DFT results

PBE+D3(BJ) predicts that Cd2I3Cl (R-3m) has an effective mass of electrons of 0.45 m0.
PET-OMAD-S (machine-learned potential) gives ordered Sn0.25Ge0.75 (P-4m2, tetragonal) (-1% biaxial strain in the (100) plane) (remark: without LO-TO splitting) a maximum zone-center phonon frequency (no LO-TO splitting) of 262 cm-1.
DFT-PBEsol gives ordered Ge0.5Si0.5O2 (Cmmm, orthorhombic) (-2.4% uniaxial strain along [100]) a frequency of the lowest Γ-point optical mode (negative values denote imaginary frequencies) of 169.6 cm-1 and an average ε∞ of 3.912.
MACE-MPA-0 (machine-learned potential) predicts that Al8MoTi3 (Imm2, orthorhombic) has a cell volume per atom of 15.6 Å^3/atom.
GW (G0W0 from PBEsol) gives ordered In0.5Ga0.25Al0.25N (P3m1, trigonal) a theoretical VBM–CBM gap of 1.06 eV.
DFT-PBEsol gives titanium orthosilicate (TiSiO4) (Cmmm, orthorhombic) a K0 of 256 GPa.
vdW-DF2 predicts that CuO3Ta (R-3c, rhombohedral) has an effective mass of electrons of 0.60 m0.
MACE-MPA-0 (machine-learned potential) predicts that fluorite-type nickel disilicide has a shear modulus (VRH average) of 49.86 GPa, an E_VRH of 135.8 GPa, a C11 of 219.6 GPa, a C12 of 135.7 GPa and a C44 of 55.99 GPa.